compound	case	method	remark	shortest Cl-Zr bond length between adsorbate and surface [angstrom]	shortest B-O bond length between adsorbate and surface [angstrom]	largest B-Cl bond length change upon adsorption [angstrom]
BCl3/m-ZrO2(001) (clean surface)	undissociated, 0.93 molecules/nm²	r²SCAN+rVV10	the surface is metastable, as it has a lower form; at best metastable, as a reacted form is lower in r2SCAN+rVV10; a bond of the surface opens	2.75	1.38	0.303